First-principles data

When an Al4PAs2Sb(11-20) slab (P3m1, no. 156) (d_slab = 10.2 Å) is calculated with r2SCAN+D3(BJ) (remark: doubtful: it includes the strain energy of another functional's geometry), the specific surface energy is 0.79 J m⁻². We ran LDA on orthorhombic PbCsBr3 (Pnma, no. 62) and found that its formation enthalpy is -1.62 eV per atom. We ran PBE on NbTaC (P31m, no. 157) (remark: doubtful: it includes the strain energy of another functional's geometry) and found that its formation enthalpy is -0.59 eV per atom. We ran RPBE on an Al2CaSi2(11-20) slab (P-3m1, no. 164) (d_slab = 4.2 Å) and found that its ionisation energy is 4.34 eV. We ran PBE on an ordered In0.5Ga0.5Sb(11-20) slab (P3m1, no. 156) (d_slab = 11.1 Å) (remark: doubtful: it includes the strain energy of another functional's geometry) and found that its specific surface energy is 0.30 J m⁻². When zinc-blende CdS (F-43m) is calculated with PBEsol, the bulk modulus is 62 GPa. Experimentally, CdS (wurtzite, P63mc) has a bulk modulus of 62.7 GPa. We ran HSE06@PBE on a GaInPAs(010) slab (Cm, no. 8) (d_slab = 10.3 Å) and found that its theoretical direct band gap is 1.668 eV. When a (110) surface slab of InP (roughly 8 Å in thickness, outermost P sites occupied by N) is calculated with PBE0@PBE, the ionisation energy is 5.66 eV.